First-principles data

formula  case  theory  remark  result
Ta 3-mer on clean Si(100) reconstructed p(2×2) with buckled dimers  putative global minimum, unreacted with the surface  r2SCAN+rVV10  this method missed its lab check; an atom lies within the surface; rests on an intact structure that is metastable against reacting with the surface; the flat form isn't level  energy per atom relative to the bulk metal 1.33 eV; binding energy per atom against free atoms (positive if bound) 6.97 eV
Cu2 cluster on freestanding monolayer MoS2 with one in 16 top S atoms missing  putative global minimum, unreacted with the surface  rev-vdW-DF2  the same calculation in r2SCAN+rVV10 missed its lab check; a much lower form may have been missed  energy per atom relative to the bulk metal 1.21 eV; binding energy per atom against free atoms (positive if bound) 2.39 eV
a 6-atom Rh cluster on α-cristobalite SiO2(101) with 4.9 F per nm²  lowest form found, unreacted with the surface  rev-vdW-DF2  the same calculation in r2SCAN+rVV10 missed its lab check  energy per atom relative to the bulk metal 2.71 eV; binding energy per atom against free atoms (positive if bound) 3.40 eV
m-HfO2(-111)-supported Rh_4 cluster (bare support)  putative global minimum, unreacted with the surface  PBEsol  the same calculation in r2SCAN+rVV10 missed its lab check  energy per atom relative to the bulk metal 2.19 eV; binding energy per atom against free atoms (positive if bound) 4.48 eV; energy to split into adsorbed clusters of 2 and 2 atoms 1.64 eV